{"compound": "(CH3)3SiNHCH3 at T = 200 °C", "method": "B3LYP-D3(BJ) energies with OrbMol vibrations in transition-state theory and a hole-coating simulation", "common logarithm of the covered fraction of the less reactive surface": -9.10}
{"compound": "PtTe", "space_group": "R3̄m", "method": "r²SCAN+D4", "net magnetization [μB per atom]": 0.00}
{"compound": "TON-type SiO2 at 270 K and 1 bar", "system": "Kr alone", "method": "VASP (PBE-D3)", "diffusion barrier [RT]": 0.784, "log₁₀[K_H/(mmol g⁻¹ bar⁻¹)]": 1.28}
{"compound": "Ni₂HoSi₂", "space_group": "I4/mmm", "method": "r2SCAN", "remark": "4f moments left out", "net magnetization [μB per atom]": 0.00}
{"compound": "AgLuS2", "space_group": "I41md", "method": "r2SCAN", "formation energy from the elements [eV/atom]": -1.49}
{"compound": "HfCu₂Cl₆", "space_group": "P3̄", "method": "rev-vdW-DF2", "density ρ [g/cm³]": 4.18, "formation energy with respect to competing phases [meV per atom]": 20}
{"compound": "IrOsRuP₂", "space_group": "P3m1", "method": "r2SCAN", "formation energy from the elements [eV/atom]": -0.41}
{"compound": "GaSb, doped with 10^18.5 cm⁻³ Be, grown at 600 °C with anion share 0.5", "method": "Our DFT code (r²SCAN)", "remark": "an upper limit", "base-10 logarithm of the compensating charge per cubic centimeter": 12}
{"compound": "Sr₃NaSbO₆", "space_group": "R3̄c", "method": "r2SCAN", "volume [Å³ per atom]": 14.5}
{"compound": "BaHfN2", "space_group": "P4/nmm", "system": "(001) surface", "method": "r²SCAN+rVV10", "valence band maximum below the vacuum level [eV]": 2.16}
{"compound": "Lu₃NaK₂O₆", "space_group": "C2/m", "method": "HSE06", "computed bandgap energy [eV]": 5.28}
{"compound": "BiRhNiTe", "space_group": "P3m1", "method": "r2SCAN", "net magnetization [μB per atom]": 0.00}
{"compound": "TiN on 2.2 nm HfO2 and 0.7 nm SiO2, cap plane with 3 Sc, second plane with 2 O", "method": "PBEsol", "work of separation (WoS) [J m⁻²]": 3.54}
{"compound": "B(SCC(F)(F)F)3 (T = 350 °C)", "method": "B3LYP-D3(BJ)", "reaction energy on the oxide surface [eV]": -0.68}
{"compound": "Sc3Si5 on Si, Zr first, 1/3 Al in plane 1, doped to 3 × 10²⁰ cm⁻³", "method": "PBEsol interface lineup with HSE06 bulk band edges including spin-orbit coupling", "electron barrier Φ_e [eV]": 0.361}
{"compound": "1.15 µm layer of doped (1 × 10¹⁵/cm³) AlGaP₂", "method": "golden-rule ionisation rates on PBE orbitals with energies matched to HSE06", "ionization threshold energy for electrons [eV]": 3.76}